DFT results

compound, symmetry, case, experiment, method, result
CoAl2SO8, Cmmm, -1.6% isotropic strain within the (001) plane, -, HSE, magnetization M 0.1 Bohr magnetons per atom
TiMo3Se6Te2, Imm2, under an applied pressure of 4 GPa, -, vdW-DF-cx, theoretical Eg 0.0 eV
Sr4Ni3PdIn4, Pm, -, -, r²SCAN, volume 24 Å³ per atom
K2SrCdSb2, P-4m2, lattice fixed to that of Rb2SrCdSb2, -, AK13, me* 0.35 m0
C2H5Cl, P2_1/c, -, -, B3PW91, theoretical Eg 7.6 eV
ordered In0.4Ga0.6P, Imm2, -, "In0.4Ga0.6P (alloy, F-43m): band gap 1.85 eV (approximate; 30-35 nm film made by In ion implantation of GaP(111) and annealing)", HSE, theoretical Eg 1.9 eV
PtAg3, I4/mmm, -, -, r²SCAN, theoretical Eg 0.0 eV
CaMgHg2Al2, P-3m1, -, -, SevenNet-0 (machine-learned potential), frequency of the lowest Γ-point optical mode (negative values denote imaginary frequencies) 43.94 cm⁻¹